DFT results

* orthorhombic Na2ThBr6 in Pnnm: r2SCAN+rVV10 shear modulus G 6 GPa, tensile modulus 17 GPa
* monoclinic Ga3PTe3 in Pc: DFT-r2SCAN computed VBM–CBM gap 0.2 eV
* ThRu2P2 in Pnma, temperature: 300: DFT-r2SCAN LTC in the direction of easiest heat flow at 300 K from the phonon Boltzmann equation at the r2SCAN level 10.95 W/m-K, κL (avg., isotopically pure, 300 K, r2SCAN-BTE) 8.96 W/m-K, r2SCAN BTE 4ph share of heat-carrying phonon scattering at T = 300 K 2.0 %, phonon mean free path at which the normalized cumulative κL reaches 0.5 (BTE with r2SCAN, T = 300 K) 83.0 nm, r2SCAN phonon thermal conductivity in the a direction at 300 K from Boltzmann transport theory 8.30 W/m-K, b-axis κl at T = 300 K obtained by solving the BTE with the r²SCAN functional 10.95 W/m-K
* cubic CoCuBe6 in Fm-3m: DFT-r2SCAN formation energy -0.1 eV atom⁻¹